Simulation summary

## N1 O2 Zr6 in P-31m
r²SCAN results
second-order elastic constant C33: 319.1 GPa
second-order elastic constant C44: 92.64 GPa
νH: 0.252
polycrystalline longitudinal elastic wave velocity vl: 6.746 km/s
polycrystalline shear wave velocity: 3.886 km/s
ΘD (elastic): 507.7 K

## Ba2 Pb1 S3 in P-3m1
WC results
second-order elastic constant C33: 73.71 GPa
second-order elastic constant C44: 39.52 GPa
νH: 0.277
polycrystalline longitudinal elastic wave velocity vl: 4.016 km/s
polycrystalline shear wave velocity: 2.231 km/s
ΘD (elastic): 238.6 K

## Ba5Bi2OS in P4/mmm
HSE06 results
second-order elastic constant C33: 68.27 GPa
second-order elastic constant C44: 19.32 GPa
νH: 0.249
polycrystalline longitudinal elastic wave velocity vl: 3.365 km/s
polycrystalline shear wave velocity: 1.946 km/s
ΘD (elastic): 192.5 K

## Au2 Mo1 Nb2 in I4/mmm
PBEsol results
second-order elastic constant C33: 301.3 GPa
second-order elastic constant C44: 71.50 GPa
νH: 0.346
polycrystalline longitudinal elastic wave velocity vl: 4.828 km/s
polycrystalline shear wave velocity: 2.342 km/s
ΘD (elastic): 306.2 K